Calculated properties

calcite-type NaNO3 (uniaxial strain ∥ [11-20]: -0.5%) was studied in GGA-PBEsol, where its electron effective mass equals 2.44 m_e. Within AM05, AlGa3N4 (#156) (uniaxial strain ∥ [11-20]: -0.75%) is found to have an electron effective mass of 0.20 m_e. monoclinic HfO2 (external pressure of 2.5 GPa) was studied in GGA-PBEsol, where its electron effective mass equals 1.20 m_e. GeBi3SbSe7 (#156) was studied in rev-vdW-DF2 (remark: doubtful: the gap is so narrow that the bands may be inverted), where its electron effective mass equals 0.13 m_e. Within r²SCAN, SiGe5N8 (Pm) (-0.75% biaxial strain in the (001) plane) is found to have an electron effective mass of 0.30 m_e. Within RPBE, Pb2BiNbO6 (#38) (-3% biaxial strain in (010), no Poisson relaxation) (remark: doubtful: it relaxed to a cell whose proportions differ from the given one's by over 8%) is found to have an electron effective mass of 0.53 m_e. Hf2IrAgSn2 (#160) was studied in GGA-PBE, where its electron effective mass equals 0.43 m_e. MgZn2O3 (Cm) was studied in GGA-PBEsol, where its electron effective mass equals 0.21 m_e. Within LDA, GaAl2P3 (#156) (-0.5% (11-20) biaxial strain) (remark: doubtful) is found to have an electron effective mass of 0.34 m_e. TaNbO5 (#6) (uniaxial strain ∥ [001]: +1%) was studied in LDA (remark: doubtful), where its electron effective mass equals 0.67 m_e. Cs2TaNbO6 (#25) was studied in WC, where its electron effective mass equals 0.49 m_e. Within revPBE, Ba2InTaO6 (P4/mmm) is found to have an electron effective mass of 0.46 m_e.